YMg9Au3 [C2/m] by r2SCAN -> D(E_F) with spin-orbit interaction 0.47 per eV per atom
PdTa3S6 [P6_3/mcm, #193] by r2SCAN -> D(E_F) with spin-orbit interaction 0.59 per eV per atom
HfRhCuIn [F-43m] by r2SCAN -> D(E_F) with spin-orbit interaction 0.55 per eV per atom
V2Ni5Pt2 [P-1, #2] by r2SCAN -> D(E_F) with spin-orbit interaction 0.92 per eV per atom, spin-orbit-corrected cohesive energy E_coh 4.96 eV atom⁻¹
Ca2RhIrSn4 [Amm2, #38] by r2SCAN -> D(E_F) with spin-orbit interaction 0.35 per eV per atom
LaAu3Sb2 [P-1, #2] by r2SCAN -> D(E_F) with spin-orbit interaction 0.15 per eV per atom
Ti5NbSn2 [I4/mmm] by r2SCAN -> D(E_F) with spin-orbit interaction 0.70 per eV per atom
Mg3Ir3Si8 [F-43m, #216] by r2SCAN -> D(E_F) with spin-orbit interaction 0.40 per eV per atom, spin-orbit-corrected cohesive energy E_coh 4.87 eV atom⁻¹